Calculated properties

hydrogen-terminated 4H-SiC(0001) surface, reaction CH4(g) + H* → CH3* + H2(g) (exchange with a surface group; the two bonds swap partners) at a surface Si atom, cell cross-section 0.98 nm² parallel to the surface; r2SCAN+rVV10; C-Si distance at the transition state (a bond that the reaction forms) 2.25 Å; H-H distance at the transition state (a bond that the reaction forms) 1.18 Å; C-H distance at the transition state (a bond that the reaction breaks) 1.25 Å; Si-H distance at the transition state (a bond that the reaction breaks) 1.94 Å; lower bound on the transition state's imaginary frequency 809 cm-1
α-cristobalite SiO2(101) with 4.9 × 10¹⁴ F atoms per cm², ligand transfer F* + Ga(CH3)3 → CH3* + GaF(CH3)2, which hands CH3 to a top Si atom (originally bonded to 3 O and 1 F), simulation cell with a 1.63 nm² cross-section parallel to the surface; r2SCAN+rVV10; C-Si distance at the transition state (a bond that the reaction forms) 2.17 Å; Ga-F distance at the transition state (a bond that the reaction forms) 2.05 Å; Ga-C distance at the transition state (a bond that the reaction breaks) 2.18 Å; F-Si distance at the transition state (a bond that the reaction breaks) 1.70 Å; lower bound on the transition state's imaginary frequency 78 cm-1